Computed values

KMgBi in P4/nmm
functional: PET-OMAD-S+D3(BJ) (machine-learned potential)
volume: 30.6 Å³/atom

In₃B₂Sb₃P₂ in C2/m
functional: DFT-PBEsol
calculated band gap: 0.00 eV